Computed values

ordered Mg0.5Zn0.5Te [I-42d, no. 122] ((110) plane strained biaxially by +1%) was studied in HSEsol+SOC, where its computed energy band gap equals 2.33 eV.

ordered Ge0.75Si0.25 [C2/m, no. 12] was studied in HSEsol, where its computed energy band gap equals 0.92 eV.

Measurements on unstrained BeS (F-43m) find a band gap of 5.5 eV. zinc-blende BeS [F-43m] (+1% biaxial strain in the (110) plane) was studied in GW (G₀W₀@PBEsol), where its computed energy band gap equals 4.36 eV.

Within mTASK, Sc3Zr [Cmmm, no. 65] is found to have a computed energy band gap of 0.00 eV.

LuCo4Au [F-43m, no. 216] was studied in DFT-PBEsol, where its computed energy band gap equals 0.00 eV.

Within CAM-B3LYP, Pb5S3Se2 [R-3m] is found to have a computed energy band gap of 3.19 eV.

Within MGGAC, ordered AlP0.75Sb0.25 [Pmm2, no. 25] is found to have a computed energy band gap of 1.24 eV.

As measured, H2 (solid, P63/mmc) at ambient pressure has a band gap of 15.0 eV (solid molecular hydrogen). hydrogen [Pa-3, no. 205] (under 3 GPa) was studied in GW (G₀W₀@r2SCAN), where its computed energy band gap equals 13.48 eV.

Within r2SCAN+D4, Mg2InPN4 [Pmn21] is found to have a computed energy band gap of 2.42 eV.

Within DFT-PBEsol, PtPd2 [P-3m1, no. 164] ((0001) plane strained biaxially by +1%) is found to have a computed energy band gap of 0.00 eV.

Within DFT-HSE06, Na2CdSnTe4 [I-4, no. 82] (lattice parameters set to Na2ZnSnTe4 values) is found to have a computed energy band gap of 2.02 eV.

MgTiNi4 [F-43m, no. 216] was studied in DFT (LDA), where its computed energy band gap equals 0.00 eV.